According to PBEsol, the band of the C-H stretch of CH3 bonded to O (one mode per cell) at the reacting site after the step O-H* + Hf(MeCp)2Me(OMe) → O-Hf(MeCp)2(OMe)* + CH4 on hydroxyl-covered (0001) face of alpha-Al2O3 with 15.3 bridged OH groups/nm² (1.4 nm² cell) (remark: such values missed their lab check in r2SCAN+rVV10; the product may have lower forms) has a harmonic frequency of 2934 1/cm. At the rev-vdW-DF2 level, the band of the umbrella of SiH3 bonded to O (one mode per cell) at the reacting site after the step O-H* + SiH3(NiPr2) → O-SiH3* + HNiPr2 on OH-terminated α-cristobalite SiO2(101) with 4.9 single Si-OH groups per nm² (1.6 nm² cell) (remark: such values missed their lab check in r2SCAN+rVV10; the product may have lower forms) shows a harmonic frequency of 956 1/cm. At the rev-vdW-DF2 level, the band of the bend of OH bonded to three In (the higher in wavenumber of 2 such; one mode per cell) at the reacting site after the step O-H* + HfCl4 → O-HfCl3* + HCl on hydroxylated bixbyite In2O3(111) surface with 3.4 bridging OH/nm² (1.8 nm² cell) (remark: such values missed their lab check in r2SCAN+rVV10; noisy force constants; the product may have lower forms) shows a harmonic frequency of 818 1/cm. According to PBEsol, the band of the rock of SiH3 bonded to Si (2 modes per cell) at the reacting site after the step Si2H6(g) → Si2H5* + H* (at the two atoms of one dimer (bare Si and bare Si)) on clean Si0.25Ge0.75(001)-2×1 (2.5 nm² cell) (remark: the product may have lower forms) has a harmonic vibrational frequency (intensity-weighted average) of 499 1/cm.